Calculated properties

A Ga atom (neighbours O at 1.82, 1.85 and 1.87 Å; nearest metal Zn at 2.81 Å; 1.49 Å from the defect) with the most spin in its sphere at an O vacancy (charge +1; the missing O was bonded to 1 In, 1 Ga and 1 Zn; nearest metals Ga at 1.5 Å, Zn at 2.0 Å, In at 2.4 Å, Zn at 3.0 Å and In at 3.6 Å) in a-InGaZnO₄ (low density, 5.24 g/cc) was studied in LAK on r²SCAN geometries (remark: a learned potential made the glass; this form is never the stable one in HSE06), where its s-like net spin within the atom's PAW radius equals 0.081 electrons, its α minus β p-electron population in the atom's PAW sphere equals 0.096 electrons and its nd↑ − nd↓ in the atom's PAW sphere equals 0.010 electrons.